Simulation summary

Task: estimate the optB88-vdW//rev-vdW-DF2 result for the reaction Mo((CH3)3CN)2(N(CH3)2)2* → Mo(CH3C(CH2)(CH3)N)((CH3)3CN)(N(CH3)2)2* + H* on Mo(110) precovered with 9.1 NH per nm² (1.75 nm² cell) (remark: the same calculation in rev-vdW-DF2 missed its lab check on clean surfaces' barriers; the layer rearranges into a higher form than its reference, and a lower one may exist; getting through the layer probably has a higher barrier; it binds differently on the clean surface).
Answer: change in transition-state energy from the clean surface, with both energies relative to the gas 3.26 eV

Q: What does DFT-LDA give for HfO2:Pb (Pca2₁, 6.25% cation-site substitution, 3.12% of O sites vacant for charge balance) (stress-free, one quasi-random Hf30Pb2O62 cell, uniform polarization reversal through the tetragonal structure) (remark: not checked against measurements; the tetragonal structure is distorted)?
A: The energy barrier to polarisation reversal, ΔEb is 91.4 meV per formula unit, the ΔE(reversed − initial), same dopant site occupancy is 83.2 meV per formula unit and the Ps along c (ΔP/2) is 45.8 μC cm⁻².